Q: What does MGGAC give for CMn₂ (C2/m, monoclinic) (spins parallel)?
A: The average DOS within approximately ±0.4 eV of the Fermi level is 0.518 states/eV per atom, the spin polarisation near the Fermi level is -8.88 % and the largest on-site spin moment is 2.607 μB.

Task: estimate the GGA-PBEsol result for 4H-SiC (+3% shear strain between [1-100] and [11-20]).
Answer: harmonic average of the effective mass of holes over crystal directions 0.686 mₑ, E_strained − E_unstrained 5.546 meV atom⁻¹ and σ_shear 5.694 GPa
When unstrained SiC (4H, P63mc) is measured, the hole mass is 1 m_e (density-of-states).

Task: estimate the r²SCAN result for ZrTi₂NbN₄ (R3m, rhombohedral).
Answer: formation energy -1.7 eV per atom

Q: What does r²SCAN+D3(BJ) give for NbMoSe₄ (P3̄m1, trigonal) (-2% uniaxial strain along [11-20])?
A: The average Poisson strain is 0.416 %.